Calculated properties

Task: estimate the optB88-vdW result for ZrTi$_{2}$N$_{4}$ (space group Cmcm).
Answer: D(E) averaged from about 0.4 eV below to about 0.4 eV above E$_{F}$ 0.097 states/eV per atom

Task: estimate the TM result for As substituting for P in SnP2O6F2 (space group P-3) (1 in 6).
Answer: theoretical largest E$_{g}$ near the Fermi energy 4.413 eV and theoretical HOMO-LUMO gap 4.413 eV